DFT results

C1 La1 Mo2 Si2 (P4/mmm) was studied in PET-OMAD-S (machine-learned potential), where its incompressibility equals 160 GPa.
Au2 Cu1 Pt1 (Cmmm) was studied in DFT-PBEsol, where its incompressibility equals 199 GPa.
ReMn2Ga (Fm-3m) was studied in DFT-PBEsol, where its incompressibility equals 283 GPa.
TiAgAl6 (P4/mmm) was studied in EAM (force field) (remark: doubtful: the cell is unstable against strain in DFT), where its incompressibility equals 74 GPa.
ordered YTiSi0.5Ge0.5 (Imma) was studied in DFT-HSE06, where its incompressibility equals 96 GPa.
Within HSEsol, ordered Ba0.75Sr0.25Mg (Im-3m) is found to have an incompressibility of 18 GPa.
Within DFT-PBEsol, Cu1 Ni2 Zn1 (C2/m) is found to have an incompressibility of 186 GPa.
BeCdSi2As4 (I-4) was studied in DFT-PBEsol, where its incompressibility equals 74 GPa.
Co7 Ni1 Ti4 (P2/m) was studied in PET-OMat-S (machine-learned potential), where its incompressibility equals 172 GPa.
Au1 Mo1 Zr2 (Fm-3m) was studied in DFT-PBEsol, where its incompressibility equals 163 GPa.
Within DFT-PBEsol, ZrGa2Al (I-4m2) is found to have an incompressibility of 111 GPa.
Within DFT-PBEsol, C3 Cr1 Ti1 W1 (P3m1) is found to have an incompressibility of 299 GPa.